{"compound": "RbF", "system": "slab model of the (001) surface, about 11 Å thick", "method": "LDA", "IP [eV]": 6.06}
{"compound": "K2RbCl3", "space_group": "I4/mmm", "method": "LDA", "calculated largest energy gap near the Fermi level [eV]": 4.744, "calculated E_LUMO − E_HOMO [eV]": 4.744}
{"compound": "Re3Co", "system": "slab model of the (10-10) surface, about 9 Å thick, with W for the outermost Re", "method": "PBE", "workfunction [eV]": 4.50}
{"compound": "alpha-SnS", "space_group": "Pnma", "system": "(010) surface, 4.0 Å film", "method": "PET-OMAD-S (machine-learned potential)", "specific surface energy [J/m^2]": 0.32}